RhPtLa₂P₂ in #187; r²SCAN; c-axis resistivity scaling figure of merit (ρ_0λ): 494.9 10⁻¹⁶ Ω m²